Simulation summary

compound	symmetry	case	theory	result
Pb4SnSTe2Se2	C2/m	-	r²SCAN	volume 30.7 Å³ per atom
ScMnCl5	C2/c	spins parallel	BEEF-vdW	largest spin moment on one atom 4.416 μB
C4Br4S3	No. 2	+0.75% (010) biaxial strain	HSE06+D3	longest distance from Br to its first shell of neighbours 2.206 Å
InPd	No. 12	-	r²SCAN	density of states within about 0.2 eV of the Fermi level 0.348 states/eV per atom; shear modulus (Hill average) 44.02 GPa; Young's modulus (Hill average) 117.5 GPa; energy relative to the CsCl type structure -1.62 meV/atom; Poisson's ratio (Hill average) 0.335; longitudinal speed of sound in a polycrystal 4.244 km/s
Sn3Pb3STe5	Cm	-1.6% biaxial strain in the (001) plane	PBEsol	volume 30.2 Å³ per atom
NiCuRb2Cl6	No. 164	-	WC	net magnetic moment 0.10 μB per atom
PdCo3Fe4B4	No. 38	+3.6% [100]/[010] shear strain	BEEF-vdW	density of states within about 0.4 eV of the Fermi level 0.844 states/eV per atom; spin polarisation near the Fermi level -37.02 %; largest spin moment on one atom 1.993 μB
Hf5N4	No. 166	-	r²SCAN	lattice constant a 3.180 Å; lattice constant c 39.30 Å; density 13.73 g/cm³; mean distance to the nearest neighbour 2.240 Å